With HSE06, of the electrons alone, at long wavelengths, we obtain for Cu3AsS4 (P-43m) a birefringence of 0.000 and a refractive index of 2.960. In experiments on Cu3AsS4 (enargite, Pmn21), the refractive index is 2.82 (least principal value).
With the Bethe-Salpeter equation for an X-ray absorption spectrum (on r2SCAN's bands), we obtain for protactinium pentachloride (C2/c) (remark: at one of Cl's 3 sites) a cross-section at the first peak of the Cl K edge by the Bethe-Salpeter equation of 0.13 Mb.